Simulation summary

Zr3CoNi2Al3 (P-62m), (10-10) surface, 11.7 Å film by DFT-r2SCAN -> surface formation energy 2.22 J m⁻²
Fe2AgS3 (Cmce), cadmium atom occupying a silver lattice site (CdAg), 1-in-4 replacement by DFT-r2SCAN -> lattice parameter a 10.69 Å, cell parameter along the b axis 6.340 Å, c-axis lattice parameter 12.90 Å, mean distance between the dopant and its 4 nearest neighbours 2.568 Å, relative change in volume per atom 1.127 %
Ba2Ag4BiAs3 (P-4m2), neutral vacant arsenic site (VAs) (4-fold site), 30-atom supercell, elemental reference states by DFT-PBEsol -> defect formation energy 0.63 eV
HfTiPt2Se8 (C2), neutral Hf-on-Pt antisite (site 2 of 2), 36-atom cell, from the pure elements by optB88-vdW (remark: doubtful: it includes the strain energy of another functional's geometry) -> defect formation energy -3.17 eV
In3Ga3P5As (Pm) by DFT-r2SCAN -> lattice parameter a 7.000 Å, cell parameter along the b axis 4.033 Å, c-axis lattice parameter 9.929 Å
CaY2O4 (Fd-3m) by DFT-PBEsol -> bulk modulus 121 GPa
Cd4ZnSe2Te3 (C2), iodine atom occupying a tellurium lattice site (ITe) (site 3 of 3), 1-in-9 replacement by DFT-HSE06 (remark: doubtful: it includes the strain energy of another functional's geometry) -> substitutional energy 1.18 eV
HfTi2V2N5 (I4/mmm), (001) surface, d_slab = 10.6 Å by MACE-MPA-0 (machine-learned potential) -> surface formation energy 1.00 J m⁻²
Hf2RhAu3 (P4mm), (110) surface, 7.4 Å film by TM -> calculated energy gap 0.00 eV
Mo3Se3I (R-3), neutral antisite iodine on the molybdenum sublattice (IMo), 28-atom supercell, elemental reference states by DFT-PBEsol -> defect formation energy 4.19 eV
CoPt2Al (P4/mmm) by PBEsol+DMFT -> maximum dynamically screened moment of a d shell in the paramagnetic state 1.677 μ_B, highest instantaneous on-site magnetic moment of the d electrons 1.895 μ_B
NbRh (P4/mmm) by PBEsol+SOC -> mean density of states in a window of roughly ±0.4 eV centred on EF 0.859 states/eV per atom
Ag3Al (C2/c), neutral antisite aluminum on the silver sublattice (AlAg) (next to 9 Ag and 3 Al), 32-atom simulation cell, Ag-rich chemical potentials by DFT-PBEsol (remark: doubtful) -> defect formation energy 0.20 eV
Ga5AlP4Sb2 (Pmm2), Si substituting for Sb, 1 in 8 by MACE-MPA-0 (machine-learned potential) -> substitutional energy 0.35 eV
Hf2MoGa5 (I4/mmm), neutral vacant gallium site (VGa) (next to 8 Ga and 4 Hf), periodic cell with 32 atoms by DFT-r2SCAN -> average outward displacement of the defect's nearest neighbors -0.011 Å, maximum displacement of a host atom from its unrelaxed position 0.056 Å
K3TaSeTe3 (R3m), Sb substituting for Te, 1 in 12 by DFT-HSE06 -> substitutional energy 2.24 eV